Calculated properties

## α-Al₂O₃, complex formed by a nitrogen-for-oxygen substitution and a nitrogen-for-oxygen substitution, global-minimum configuration found for each charge state
DD-r2SCAN results
remark: the supercell may bias an open shell's anisotropy; not checked against measurements
slope of the formation energy with tensile biaxial strain in the (001) plane (charge +2, Fermi level at the valence band top): -103 meV/%
slope of the formation energy with tensile strain under uniaxial stress along [100] (charge +2, Fermi level at the valence band top, minimum over orientations): -68 meV/%
slope of the formation energy with tensile strain under uniaxial stress along [100] (charge +2, Fermi level at the valence band top, maximum over orientations): -19 meV/%

## shorted thin-film capacitor of wurtzite-structured Al₀.₇₅Sc₀.₂₅N(0001) with Zr-terminated ZrN(111) as top and bottom electrodes, 8 cation monolayers, alloy ordered with zigzag chains of the minor cation, misfit taken up by straining the rocksalt ZrN, atomically abrupt interfaces, no domain walls, numbering starts at the interface with negative polarization charge
r2SCAN+rVV10 results
remark: not checked against measurements
mean cation Bader charge in cation plane 1: 2.20 e
mean cation Bader charge in cation plane 2: 2.26 e
mean cation Bader charge in cation plane 3: 2.26 e
mean cation Bader charge in cation plane 4: 2.27 e
mean cation Bader charge in cation plane 5: 2.27 e
mean cation Bader charge in cation plane 6: 2.27 e

## amorphous In-Ga-O with In:Ga = 2:1, Ga atom (bonded to 4 O; 3.48 Å from the defect) at an O vacancy (charge +2; the missing O was bonded to 1 In and 2 Ga; nearest metals Ga at 2.3 Å, Ga at 2.4 Å, In at 2.4 Å, Ga at 3.1 Å and Ga at 3.1 Å)
r2SCAN results
remark: such values missed their lab check; a learned potential made the glass; the structure isn't a minimum in HSE06; includes a lasting rearrangement of the glass
quadrupole coupling C_Q of ⁷¹Ga: 18.6 MHz
field-gradient asymmetry η: 0.40

## Si, substitutional tellurium atom, charge +1, spin 1/2, about Td symmetry, nucleus: Si with 4 Si at 2.36 Å, 4.26 Å from the atom with the most spin, mean of 12 alike
HSE06 results
remark: probably depends on the cell's size; sensitive to the k-mesh
net spin on the atom (in its Voronoi cell): 0.002 electrons
net s spin on the atom (in its PAW sphere): 0.001 electrons

## fragmentation of gas-phase Mo(OH)₄⁺ to OH⁺ and neutral Mo(OH)₃
ωB97M-V//ωB97X-D3(BJ) results
remark: not checked against measurements
dissociation energy at 0 K: 9.43 eV

## single Rh adatom at a B-type step on Rh(111) with Sn in every other edge site
PBEsol results
remark: the adatom is metastable, as it's lower once it enters or rearranges the surface; the added element's arrangement is assumed
distance to the nearest Rh atom (at the step's foot): 2.53 Å
Bader charge (at the step's foot): -0.10 e
magnitude of its Hirshfeld spin moment (at the step's foot): 0.00 μB

## surface reaction NH₃* + Cl* ⟶ NH₂* + HCl* on the Al/Ir-terminated IrAl(110) slab
RPBE//rev-vdW-DF2 results
remark: a lower minimum lies just before the saddle
activation barrier from the separately adsorbed reactants: 1.45 eV

## GaAs in #216, Zr_Ga at the (111) intrinsic stacking fault, q = +1
r2SCAN (VASP) results
Bader charge of Zr (on the site nearest the fault plane): 1.7 e
shortest Zr-As distance (on the site nearest the fault plane): 2.597 Å
displacement of Zr off its site (on the site nearest the fault plane): 0.06 Å
Bader charge of Zr (far from the fault): 1.7 e
shortest Zr-As distance (far from the fault): 2.593 Å
displacement of Zr off its site (far from the fault): 0.01 Å

## reaction 5 NbF5(g) + 37/4 SiHCl3(g) + 37/4 H2(g) → Nb5Si3(s) + 25/4 SiF4(g) + 111/4 HCl(g)
RPBE//rev-vdW-DF2 results
remark: this method missed its lab check, putting depositions too far uphill
electronic reaction energy: 8.65 eV
reaction free energy with each gas at 1 bar (200 °C): 2.65 eV
reaction free energy with each gas at 1 bar (300 °C): 1.40 eV
reaction free energy with each gas at 1 bar (400 °C): 0.16 eV

## perovskite cell of 4 SrTiO₃ units with 1 of its titanium atoms replaced by zirconium, stress-free, space group P1, pseudocubic axes a ≤ b ≤ c
LDA results
remark: not checked against measurements
lattice constant a: 3.881 Å
lattice constant b: 3.889 Å
lattice constant c: 3.955 Å
volume per formula unit: 59.69 Å³
mean bond angle at the anions that join octahedra: 166.3 degrees
largest deviation of a cell angle from 90°: 0.2 degrees

## monoclinic HfO₂ in #14, niobium-for-hafnium substitution, 1 × 10²⁰ defects per cm³ in the +1 charge state, phonon-carrier scattering not included, axes chosen so that a < b < c
r2SCAN + T-matrix and Boltzmann transport results
remark: this method missed its lab check on dopants that give free carriers; the defect's scattering is probably a little low; the host's anharmonic force constants fit less well than usual
lattice thermal conductivity at 300 K (along a): 12.6 W/(m K)
lattice thermal conductivity at 300 K (along b): 14.0 W/(m K)
lattice thermal conductivity at 300 K (perpendicular to a and b): 10.7 W/(m K)

## Al₃Sc (L12, Cu3Au structure type), Σ5 (310)[001] symmetric tilt GB, Si on Al site, Γ = 1/1.06 atoms/nm²
r2SCAN results
remark: not checked against measurements
segregation energy from a substitutional site in bulk Al3Sc (negative if bound) (most stable site): -0.55 eV